DFT results

splitting of surface-bound CH₃CCH₃ into surface-bound CH₃CCH₂ and one hydrogen adatom on the nickel/silicon-terminated (010) face of NiSi (b the shortest axis, c the longest); rev-vdW-DF2 (remark: not checked against measurements); ΔE_rxn (species adsorbed separately) 0.05 eV
reaction Ir(EtCp)(cod)* + O* → Ir(cod)* + cyclo[C(CH2CH3)(O)CHCHCHCH]* on Ir(100), cod: 1,5-cyclooctadiene; optB88-vdW//rev-vdW-DF2 (remark: this method puts whole depositions too far uphill); ΔE_rxn (species adsorbed separately) -3.21 eV
the reaction Ti(CH3C(CH3)O)* → Ti* + CH3C(CH3)O* on Si/Ti-terminated Ti5Si3(0001); optB88-vdW//rev-vdW-DF2 (remark: this method puts whole depositions too far uphill; the program warned about an electronic state); ΔE_rxn (species adsorbed separately) 0.02 eV
bare InP(110), etch step (*Br)(*P)InBr2 → the surface without it + InBr3(g) (InBr3 leaving; once the site has reacted with 3 Br2), 1.47 nm² cell; r2SCAN+rVV10 (remark: not checked against measurements; it's only for a move to another site); reaction energy excluding product desorption -0.45 eV
the reaction AlBrI2* → AlBrI* + I* on Al-terminated D023-ZrAl3(110); optB88-vdW//rev-vdW-DF2 (remark: this method puts whole depositions too far uphill); ΔE_rxn (species adsorbed separately) -0.17 eV
β-Si₃N₄(0001) (θ_F = 6.0 nm⁻², θ_NH = 6.0 nm⁻²), etch step (*N)2SiF2 + Cl(g) → (*N)SiClF2 + *N• (Cl• breaking the Si-N back bond, from the Si side; once the site has reacted with 1 HF; the site also has a dative bond to *NH2), in-plane supercell area: 1.50 nm2; RPBE//r2SCAN+rVV10 (remark: not checked against measurements; other bonds change too; without the halogen atom's spin-orbit coupling); reaction energy ΔEr from the isolated reactants to the product -0.92 eV; minimum ΔE_rxn over the sites sampled (separated reactants → product) -0.95 eV
bare amorphous InGaZnO4, etch step (*Br)(*O)2ZnBr → the surface without it + ZnBr2(g) (ZnBr2 leaving; once the site has reacted with 2 HBr), at the Zn that starts bonded to O at 1.92, O at 2.03, Br at 2.33 and Br at 2.63 Å, whose 1.92 Å bond breaks, whose 2.03 Å bond breaks, 1.16 nm² cell; RPBE//r2SCAN+rVV10 (remark: not checked against measurements; it's only for a move to another site; one patch of a glass that a learned potential made; other bonds change too); reaction energy to the adsorbed final state, before desorption -0.11 eV
Rh(100) surface reaction RhO(hfac)* → Rh(hfac)* + O*, hfac: hexafluoroacetylacetonate; r2SCAN+rVV10//rev-vdW-DF2 (remark: this method puts whole depositions too far uphill; a bond is so stretched that an adsorbate may be little more than its pieces); ΔE_rxn (species adsorbed separately) 0.19 eV
hydroxylated monoclinic HfO₂(1̄11), with 2.3 terminal OH, 2.3 bridging OH and 2.3 H₂O per nm², reaction O-H* + TiCl4 → O-TiCl3* + HCl (first ligand exchange), computational cell spanning 1.31 nm^2; rev-vdW-DF2//r2SCAN+rVV10 (remark: not checked against measurements; other bonds change too); energy of reaction ΔEr (reactants and products both separated) -1.01 eV; relative energy of the adsorbed product state before desorption (separated reactants = 0) -1.43 eV; energy cost of releasing the product molecule from the surface into the gas phase 0.42 eV
decomposition of adsorbed Hf(NH₂)I₄ to adsorbed HfI₄ and adsorbed NH₂ on Hf/N-terminated HfN(100); optB88-vdW//rev-vdW-DF2 (remark: this method puts whole depositions too far uphill); ΔE_rxn (species adsorbed separately) -0.09 eV
clean Si(001)-2×1, reaction Al(CH3)3(g) → Al(CH3)2* + CH3* (dissociative adsorption; the two halves go to neighbouring atoms of two dimers in one row) at whichever two nearby dimer atoms give the lowest path (bare Si and bare Si), 2.36 nm² cell; RPBE//r2SCAN+rVV10 (remark: not checked against measurements; a state with two lone dangling bonds may have a lower, spin-polarized form); ΔE from reactants at infinite separation to product -1.42 eV
the reaction tmm* → CH2C(CH)CH2* + H* on Al-terminated NiAl(100), tmm: trimethylenemethane; rev-vdW-DF2 (remark: not checked against measurements); ΔE_rxn (species adsorbed separately) -0.15 eV
a-Zn₂SiO₄, reaction Zn-O + HF → Zn-F + H-O of one molecule with one Zn-O bond, single representative site, r(Zn–O) = 2.05 Å, 4 O on the attacked Zn, 1 Si + 2 Zn on the leaving O, angles to the bond 104°/116°; rev-vdW-DF2 on r2SCAN+rVV10 geometries (remark: the same calculation in r2SCAN+rVV10 missed its lab check on reaction energies; a learned potential made the glass; other bonds change too; the search is unsure in glasses with a metal); product-state energy with the free molecule plus empty glass as the zero of energy (negative = more stable) 0.94 eV
amorphous SiO₂ (OH/Si = 1/6, modeled as Si₃₆O₇₅H₆), reaction Si-O + H2S → Si-SH + H-O of one molecule with one Si-O bond, for one 1.61 Å Si–O bond selected for low product energy, attacked Si coordinated by 4 O, leaving O by 2 Si, Si–O–Si angle 141°; PBE0-D3(BJ) on r2SCAN+rVV10 geometries (remark: the same calculation in r2SCAN+rVV10 missed its lab check on reaction energies; the glass is a bond-switching model); product-state energy with the free molecule plus empty glass as the zero of energy (negative = more stable) 0.10 eV
decomposition AlH(CH₃)Cl* → AlHCl* + CH₃* on CuAl(001) in its η2 phase (Al/Cu-terminated, axes b < c < a); RPBE//rev-vdW-DF2 (remark: this method puts whole depositions too far uphill); ΔE_rxn (species adsorbed separately) 0.07 eV
the reaction CNH2* → NH2* + C* on Al-terminated Ni2Al3(10-11); rev-vdW-DF2 (remark: not checked against measurements); ΔE_rxn (species adsorbed separately) -1.54 eV
otherwise clean GaP(110), reaction H2(g) + CH3* → H* + CH4(g) (exchange with a surface group; the molecule's H atom bonds to the surface group's C atom, and the rest of the molecule stays on the surface) at a surface Ga atom, a neighbouring P bears H, 1.25 nm² cell; r2SCAN+rVV10 (remark: not checked against measurements); energy of reaction ΔEr (reactants and products both separated) -0.01 eV; relative energy of the adsorbed product state before desorption (separated reactants = 0) -0.25 eV; energy cost of releasing the product molecule from the surface into the gas phase 0.23 eV
OH-terminated amorphous SiO₂ (4.1 OH nm⁻²), reaction O-H* + O-Pd(acac)* → (O)2Pd* + Hacac (later ligand exchange; following O-H* + Pd(acac)2 → O-Pd(acac)* + Hacac; the grafted Pd is bonded to one O and one OH of the surface), computational cell spanning 1.45 nm^2; HSE06-D3(BJ)//r2SCAN+rVV10 (remark: not checked against measurements; may be largely strain; one patch of a glass that a learned potential made; the initial surface has a lower form); reaction energy ΔE with the products at infinite separation 3.42 eV; surface reaction energy before desorption of the gaseous product 0.76 eV
reaction Ru(acac)2(CO)2* → Ru(acac)2(CO)* + CO* on Ru/Si-terminated CsCl-type RuSi(110), acac: acetylacetonate; RPBE//rev-vdW-DF2 (remark: this method puts whole depositions too far uphill); ΔE_rxn (species adsorbed separately) -1.51 eV
reaction Ta((CH3)3CN)(N(CH3)2)(NH3)* → Ta((CH3)3CN)(N(CH3)2)(NH2)* + H* on N-terminated ε-TaN(10-11); rev-vdW-DF2 (remark: this method puts whole depositions too far uphill); ΔE_rxn (species adsorbed separately) -1.40 eV
fluorinated β-phase Ga₂O₃(010) with 11.6 F per square nanometre, ligand transfer F* + CCl4 → Cl* + CFCl3, which hands Cl to a top Ga atom (originally bonded to 3 F and 2 O), in-plane supercell area: 1.37 nm2; ωB97M-V//r2SCAN+rVV10 (remark: not checked against measurements; the ligand ends on another atom; the surface is metastable, as it has a lower form); reaction energy from the most strongly bound state found to the separated products 0.61 eV
phosphosilicate glass with one P to eight Si (modelled as Si32P4O74), reaction P-O + CH3OH → P-OCH3 + H-O of one molecule with one P-O bond, mean over 3 typical bonds; r2SCAN+rVV10 (remark: this method missed its lab check on reaction energies; the glass is a bond-switching model; at some sites the search may have missed a lower form); product-state energy with the free molecule plus empty glass as the zero of energy (negative = more stable) 0.32 eV
AlH(CH₃)₂* → Al(CH₃)₂* + H* on Al/Ir-terminated IrAl(110) with 2.9 preadsorbed CH₂CHCH₂ per nm², periodic surface cell of 1.02 square nanometres; rev-vdW-DF2 (remark: this method puts whole depositions too far uphill); ΔE_rxn (species adsorbed separately) -0.07 eV
otherwise H-covered cubic SiC(001)-2×1 (3C polytype), reaction H(g) + SiH3* → SiH2* + H2(g) (abstraction by a radical) at a surface Si atom, H on an adjacent Si, 1.52 nm² surface cell; HSE06-D3(BJ)//r2SCAN+rVV10 (remark: not checked against measurements); E_rxn (separated products vs. separated reactants) -0.76 eV; energy change from separated reactants to products still adsorbed on the surface -0.81 eV; E_des (product) 0.05 eV